K3LiS2O8 (P-3m1) (element: Li) was studied in a learned potential, harmonic, on a structure that the potential relaxed and DFT didn't, where its lowest Γ-point optical phonon frequency from a machine-learned potential (negative if imaginary) equals 50 1/cm, its maximum phonon frequency at Γ from a machine-learned interatomic potential (no NAC) equals 1235 1/cm, its MLIP-predicted frequency of the softest cell-doubling mode (negative for an unstable mode) equals -27 1/cm, its imaginary soft-mode frequency from an ML potential (most negative value, 0 if none) equals -27 1/cm and its highest phonon frequency from a machine-learned interatomic potential equals 1267 1/cm. Na5Ir2(HF2)F10 (C2) (spin polarisation off) was studied in r2SCAN meta-GGA, where its formation energy from the elements equals -2.27 eV per atom. Within HSE06 hybrid DFT, NaBP2O7 (P21/c) is found to have a calculated E_gap of 8.11 eV. Rh2CuH2 (I4/mmm) was studied in r2SCAN meta-GGA, where its formation energy from the elements equals 0.04 eV per atom. YBi2O3Cl3 (C2/m) was studied in DD-RSH-CAM with spin-orbit coupling, where its calculated E_gap equals 4.88 eV. Within HSE06 hybrid DFT, SrMgH4 (Cmc21) is found to have a net magnetization of 0.00 μB per atom. SrPtF6 (R-3) was studied in r2SCAN meta-GGA, where its formation energy from the elements equals -2.63 eV per atom. NaLi4Sb4 (Immm) was studied in r2SCAN+rVV10, where its lowest plasma energy Ep over electric-field directions equals 3.09 eV, its integrated solar absorptance A_sol of an optically flat surface equals 37 %, its plasmonic figure of merit −ε′/ε″ at 555 nm equals 0.91, its power reflection coefficient at 555 nm equals 58 %, its daylight transmittance at a film thickness of 10 nm equals 41 % and its polarization-dependent reflectance difference (555 nm) equals 81 points. RaZn2P2 (P-3m1) was studied in r2SCAN meta-GGA, where its atomic volume equals 23.0 Å³ per atom. UIrGa5 (P4/mmm) was studied in r2SCAN meta-GGA, where its mass density equals 10.23 g/cm³, its ΔE vs. competing phases equals -73 meV/atom, its crystal binding energy relative to isolated atoms equals 4.36 eV per atom and its Fermi-level density of states equals 0.18 per eV per atom. Within r2SCAN+D3, dilithium imide (Pmmn) is found to have a mass density of 1.53 g/cm³. Experiment gives Li2NH (anti-fluorite, Fm-3m) a density of 1.48 g/cm³. orthorhombic rubidium perchlorate was studied in r2SCAN meta-GGA, where its formation energy from the elements equals -0.74 eV per atom. In the lab, it shows a formation enthalpy of -434.4 kJ/mol, or -0.7504 eV/atom (orthorhombic, 298 K). Within HSE06 hybrid DFT, Ba2BiInO6 (Fm-3m) is found to have a calculated E_gap of 0.89 eV. magnesium tetraphosphide (P21/c) was studied in r2SCAN meta-GGA, where its calculated E_gap equals 0.77 eV. Within r2SCAN meta-GGA, MgAlB (F-43m) (remark: only rough, in a semimetal) is found to have a median-to-maximum ratio of the plasma frequencies along the three principal axes of 1. FeCo2P6 (Pnnm) was studied in r2SCAN meta-GGA (remark: without LO-TO splitting), where its maximum zone-center phonon frequency (no LO-TO splitting) equals 505 1/cm.